With GGA-PBE, we obtain for rock-salt calcium oxide (-1.5% uniaxial strain along [001]) an energy relative to the unstrained cell of 1.829 meV/atom and a uniaxial stress, positive in tension of -2.817 GPa.

Calculations on hexagonal diamond Si (P63/mmc) (+1.5% biaxial strain in the (10-10) plane) with GFN1-xTB (tight binding) yield an energy relative to the unstrained cell of 5.156 meV/atom and a mean in-plane stress, positive in tension of 2.430 GPa.

With PBE+D3, we obtain for AlBP2 (P-4m2) (-2% uniaxial strain along [100]) an energy relative to the unstrained cell of 4.176 meV/atom and a uniaxial stress, positive in tension of -4.267 GPa.

Calculations on zinc-blende boron phosphide (F4̄3m) (+2% uniaxial strain along [111], other dimensions held) with GGA-PBEsol yield an energy relative to the unstrained cell of 5.793 meV/atom and a uniaxial stress, positive in tension of 7.968 GPa.

Calculations on GeSi₂Sn (Pmm2) (+0.75% biaxial strain in the (001) plane) with rev-vdW-DF2 yield an energy relative to the unstrained cell of 1.000 meV/atom and a mean in-plane stress, positive in tension of 0.843 GPa.

Calculations on MgO₂Zn (P4̄m2) (+1.6% biaxial strain in the (100) plane) with rigid-ion Morse (force field) yield an energy relative to the unstrained cell of 3.945 meV/atom and a mean in-plane stress, positive in tension of 3.358 GPa.

With PET-MAD-S 1.6 (machine-learned potential), we obtain for wurtzite aluminum nitride (+3% uniaxial strain along [1-100], other dimensions held) an energy relative to the unstrained cell of 10.83 meV/atom and a uniaxial stress, positive in tension of 10.84 GPa.

Calculations on GaInN₂ (P4̄m2) (-1.2% uniaxial strain along [001]) with GFN1-xTB (tight binding) yield an energy relative to the unstrained cell of 0.464 meV/atom and a uniaxial stress, positive in tension of -0.831 GPa.

Calculations on AlB2N2P (I-4m2) (+2.4% biaxial strain in the (001) plane) with PET-MAD-S 1.6 (machine-learned potential) yield an energy relative to the unstrained cell of 12.09 meV/atom and a mean in-plane stress, positive in tension of 8.356 GPa.

With MACE-MPA-0 (machine-learned potential), we obtain for zinc-blende ZnS (F4̄3m) (-1% biaxial strain in the (001) plane) an energy relative to the unstrained cell of 0.976 meV/atom and a mean in-plane stress, positive in tension of -0.781 GPa.

With PET-OMat-S+D3(BJ) (machine-learned potential), we obtain for beta-lithium antimonide (-1.6% uniaxial strain along [110]) an energy relative to the unstrained cell of 0.837 meV/atom and a uniaxial stress, positive in tension of -1.075 GPa.

With GGA-PBEsol, we obtain for Al₂InN₃ (I4̄m2) (-4.5% biaxial strain in the (001) plane) an energy relative to the unstrained cell of 36.48 meV/atom and a mean in-plane stress, positive in tension of -11.52 GPa.

With PET-OMAD-S (machine-learned potential), we obtain for A7 antimony (+1% biaxial strain in the (0001) plane) an energy relative to the unstrained cell of 1.603 meV/atom and a mean in-plane stress, positive in tension of 0.846 GPa.

With GGA-PBEsol, we obtain for InAl2PAs2 (P3m1) (-2.25% uniaxial strain along [1-100], other dimensions held) an energy relative to the unstrained cell of 4.795 meV/atom and a uniaxial stress, positive in tension of -2.888 GPa.

With PET-OMat-S (machine-learned potential), we obtain for sodium hexafluoroantimonate (Fm3̄m) (+3% uniaxial strain along [111]) an energy relative to the unstrained cell of 0.763 meV/atom and a uniaxial stress, positive in tension of 0.438 GPa.

Calculations on GeSiSn₂ (P4̄m2) (+1% uniaxial strain along [001]) with r²SCAN yield an energy relative to the unstrained cell of 0.580 meV/atom and a uniaxial stress, positive in tension of 0.748 GPa.

Calculations on aluminum (Fm3̄m) (+1% uniaxial strain along [001]) with PET-OMAD-S (machine-learned potential) yield an energy relative to the unstrained cell of 0.398 meV/atom and a uniaxial stress, positive in tension of 0.808 GPa.

With DFT-LDA, we obtain for CaF2-type Ga₂Pt (-2% biaxial strain in the (110) plane) (remark: doubtful) an energy relative to the unstrained cell of 6.408 meV/atom.

Calculations on stishovite (silica) (+2% uniaxial strain along [100]) with non-SCC DFTB (tight binding) yield an energy relative to the unstrained cell of 3.119 meV/atom and a uniaxial stress, positive in tension of 6.962 GPa.

Calculations on B3 aluminum phosphide (+1% uniaxial strain along [001]) with PET-OMAD-S (machine-learned potential) yield an energy relative to the unstrained cell of 0.527 meV/atom and a uniaxial stress, positive in tension of 0.813 GPa.

Calculations on CsCl-type ruthenium monosilicide (Pm3̄m) (+1.5% uniaxial strain along [110]) with GGA-PBE yield an energy relative to the unstrained cell of 1.659 meV/atom and a uniaxial stress, positive in tension of 3.087 GPa.

Calculations on galena (lead sulfide) (Fm3̄m) (+1.5% biaxial strain in the (111) plane) with r²SCAN yield an energy relative to the unstrained cell of 2.968 meV/atom and a mean in-plane stress, positive in tension of 1.213 GPa.

Calculations on cubic diamond (carbon) (-2% biaxial strain in the (001) plane) with GGA-PBE yield an energy relative to the unstrained cell of 17.16 meV/atom and a mean in-plane stress, positive in tension of -24.74 GPa.

With MACE-MPA-0 (machine-learned potential), we obtain for Ba2N (R-3m) (+2.4% biaxial strain in the (0001) plane) an energy relative to the unstrained cell of 8.116 meV/atom and a mean in-plane stress, positive in tension of 1.464 GPa.

Calculations on alpha-gallium nitride (-2.25% biaxial strain in the (0001) plane) with PBEsol+D3 yield an energy relative to the unstrained cell of 17.46 meV/atom and a mean in-plane stress, positive in tension of -10.53 GPa.

With GGA-PBE, we obtain for BeZnS2 (P3m1) (+3% biaxial strain in the (0001) plane, other dimensions held) an energy relative to the unstrained cell of 15.95 meV/atom and a mean in-plane stress, positive in tension of 4.905 GPa.

With r²SCAN, we obtain for NaCl-type strontium selenide (-1.5% biaxial strain in the (001) plane) an energy relative to the unstrained cell of 5.694 meV/atom and a mean in-plane stress, positive in tension of -1.912 GPa.

With rSCAN, we obtain for magnesium antimonide (P3̄m1) (+2% uniaxial strain along [11-20]) an energy relative to the unstrained cell of 1.565 meV/atom and a uniaxial stress, positive in tension of 0.946 GPa.

Calculations on As₂BGa (R3m) (+1.5% uniaxial strain along [0001]) with PET-OMat-S (machine-learned potential) yield an energy relative to the unstrained cell of 2.209 meV/atom and a uniaxial stress, positive in tension of 2.508 GPa.

Calculations on cubic boron arsenide (-2.25% uniaxial strain along [110], other dimensions held) with GGA-PBEsol yield an energy relative to the unstrained cell of 7.375 meV/atom and a uniaxial stress, positive in tension of -7.806 GPa.

With PET-OMat-S (machine-learned potential), we obtain for B2 AuMg (-0.8% uniaxial strain along [001]) an energy relative to the unstrained cell of 0.183 meV/atom and a uniaxial stress, positive in tension of -0.412 GPa.

Calculations on fluorite-type SrCl2 (Fm-3m) (+3% biaxial strain in the (001) plane, other dimensions held) with GGA-PBEsol yield an energy relative to the unstrained cell of 10.61 meV/atom and a mean in-plane stress, positive in tension of 2.486 GPa.